{"compound": "GaN", "system": "P–Mn defect pair (P_N–Mn_Ga), charge 0, spin 2, about C3v symmetry, nucleus: N with 3 Ga at 1.92 to 1.94 Å and 1 Mn at 1.99 Å, 1.99 Å from the atom with the most spin, mean of 3 alike", "method": "r2SCAN on HSE06 geometries", "remark": "in a test radical the isotropic part was over 25% off the all-electron value", "isotropic hyperfine parameter A_iso of ¹⁴N [MHz]": 1.82, "axial part b of the ¹⁴N hyperfine interaction (A∥ = a_iso + 2b) [MHz]": -0.37}
{"compound": "AlN", "system": "Al-site Zn, charge +1, spin 1, about Cs symmetry, nucleus: N with 3 Al at 1.91 Å and 1 Zn at 2.15 Å, with the most spin, mean of 2 alike", "method": "PBEsol on HSE06 geometries", "isotropic hyperfine parameter A_iso of ¹⁴N [MHz]": 4.55, "axial part b of the ¹⁴N hyperfine interaction (A∥ = a_iso + 2b) [MHz]": 8.06, "¹⁴N NQCC [MHz]": 3.31, "site spin magnetisation (Voronoi-cell integration) [electrons]": 0.384}
{"compound": "zinc-blende BN", "system": "Mg–Mg defect pair (Mg_B–Mg_B), charge -1, spin 1/2, about C2v symmetry, nucleus: N with 3 B at 1.51 to 1.53 Å and 1 Mg at 1.84 Å, 2.75 Å from the atom with the most spin, mean of 2 alike", "method": "r2SCAN on HSE06 geometries", "remark": "in a test radical the isotropic part was over 25% off the all-electron value", "isotropic hyperfine parameter A_iso of ¹⁴N [MHz]": 7.03, "axial part b of the ¹⁴N hyperfine interaction (A∥ = a_iso + 2b) [MHz]": 6.45}